Computed values

Compound & Space group & Case & Theory & Result \\
\hline
In8AuAg3 & Ibam, no. 72 & - & hybrid DFT (HSE06) & DOS near EF (about ±0.4 eV) 0.321 states/eV per atom \\
Al8TaTi3 & Amm2, no. 38 & - & SCAN+rVV10 & DOS near EF (about ±0.4 eV) 0.407 states/eV per atom \\
Ni2MnSc2 & C2/m, no. 12 & - & hybrid DFT (HSE06) & DOS near EF (about ±0.4 eV) 0.470 states/eV per atom; largest on-site spin moment 4.177 μ_B \\
InLa3Ge & Fmmm, no. 69 & substitutional Zn impurity at the In site, 1-in-6 replacement & DFT (LDA) & DOS near EF (about ±0.4 eV) 0.899 states/eV per atom \\
Ga3Pt4La2Si & C222, no. 21 & - & hybrid DFT (HSE06) & DOS near EF (about ±0.4 eV) 0.407 states/eV per atom \\
Ti8C3N5 & P-1, no. 2 & neutral N-on-C antisite (site 2 of 2), supercell of 32 atoms & hybrid DFT (HSE06) & DOS near EF (about ±0.4 eV) 0.282 states/eV per atom \\
β-Hg & - & neutral C interstitial, supercell of 32 atoms & DFT (PBEsol) & DOS near EF (about ±0.4 eV) 0.275 states/eV per atom \\
PbSnFe & Ima2, no. 46 & - & DFT (r2SCAN) & DOS near EF (about ±0.4 eV) 0.579 states/eV per atom; spin polarisation in the vicinity of the Fermi level -36.00 %; largest on-site spin moment 2.894 μ_B \\
Sc4As3Te & P63/mmc, no. 194 & substitutional Bi impurity at the As site (site 1 of 2), 16.7% Bi doping & hybrid DFT (HSE06) & DOS near EF (about ±0.4 eV) 0.286 states/eV per atom \\
In6Se7S & R3m, no. 160 & large pair separation & DFT (LDA) & DOS near EF (about ±0.4 eV) 0.182 states/eV per atom \\
Pt4GeSi & P4/mmm, no. 123 & neutral Pt-on-Ge antisite, supercell of 24 atoms & BEEF-vdW & DOS near EF (about ±0.4 eV) 0.406 states/eV per atom \\
Al2AuZr & P4/mmm, no. 123 & neutral Al-on-Au antisite, supercell of 32 atoms & rMS-RPBEl & DOS near EF (about ±0.4 eV) 0.363 states/eV per atom \\
Nb2VN3 & R32 & - & DFT (PBEsol) & DOS near EF (about ±0.4 eV) 0.192 states/eV per atom \\
L12 Co3V & - & - & N12 & DOS near EF (about ±0.4 eV) 1.042 states/eV per atom \\
LaSc2In3 & P4/mmm & Mn substituting for Sc, 1 in 8 & DFT (PBEsol) & DOS near EF (about ±0.4 eV) 0.791 states/eV per atom; spin polarisation in the vicinity of the Fermi level -2.46 %; net spin magnetic moment per cell 4.22 μ_B; largest on-site spin moment 3.706 μ_B \\
gamma′-AlPt3 & - & - & AM05 & DOS near EF (about ±0.4 eV) 0.607 states/eV per atom \\
MnZr5Sb2 & I4/mcm, no. 140 & - & DFT (LDA) & DOS near EF (about ±0.4 eV) 1.011 states/eV per atom; spin polarisation in the vicinity of the Fermi level 10.78 %; largest on-site spin moment 1.296 μ_B \\
MgMnAu2 & P4/mmm & - & DFT (PBEsol) & DOS near EF (about ±0.4 eV) 0.424 states/eV per atom; spin polarisation in the vicinity of the Fermi level -30.15 %; largest on-site spin moment 3.934 μ_B \\
In4IrBa & Pmma, no. 51 & substitutional Pb impurity at the In site (next to 2 Ir), 1-in-16 replacement & hybrid DFT (HSE06) & DOS near EF (about ±0.4 eV) 0.234 states/eV per atom \\
Cu2IrMg3 & P-3m1, no. 164 & neutral missing Mg atom (next to 7 Cu, 1 Ir and 6 Mg), supercell of 48 atoms & hybrid DFT (HSE06) & DOS near EF (about ±0.4 eV) 0.256 states/eV per atom \\
Chevrel-phase AgMo6Se8 & - & - & DFT (r2SCAN) & DOS near EF (about ±0.4 eV) 0.545 states/eV per atom \\
CoHf2Si2 & C2/m, no. 12 & - & SG4 & DOS near EF (about ±0.4 eV) 0.592 states/eV per atom \\
CoTeBr & Pmmn, no. 59 & neutral missing Br atom, supercell of 24 atoms & r2SCAN+rVV10 & DOS near EF (about ±0.4 eV) 0.370 states/eV per atom; spin polarisation in the vicinity of the Fermi level 3.85 %; largest on-site spin moment 0.648 μ_B \\
PdBi2 & Pa-3, no. 205 & neutral Pd-on-Bi antisite, supercell of 24 atoms & MVS & DOS near EF (about ±0.4 eV) 0.464 states/eV per atom \\